## GeIn2Te4 (101) surface (I-4, tetragonal)
r²SCAN results
surface energy γ: 0.16 J m-2